Computed values

| formula | system | method | remark | Ga 2p3/2 core-level binding energy (CLBE, from the surface's pre-adsorption vacuum level, aligned to one measured peak) [eV] |
|---|---|---|---|---|
| bare GaN(10-10) | surface Ga atom (bonded to 3 N, and to Cl of the adsorbate; level with the adsorbate-free surface's top heavy atom; one of 2 alike) beside intact adsorbed TiCl4, coverage 1.01 per nm² | r2SCAN ΔSCF on r2SCAN+rVV10 geometries | its lab check passed, but had no case like this; partly dissociated, with a bond stretched by over 18%; its calibration, in a metal, may not carry over | 1121.89 |
| bare β-Ga2O3(010) | surface Ga atom (bonded to 3 O, and to O of the adsorbate; 0.2 Å below the adsorbate-free surface's top heavy atom) beside intact adsorbed MeOH, coverage 0.73 per nm² | PBEsol ΔSCF on r2SCAN+rVV10 geometries | its lab check passed, but had no case like this; the surface is metastable, as it has a lower form; its calibration, in a metal, may not carry over | 1122.79 |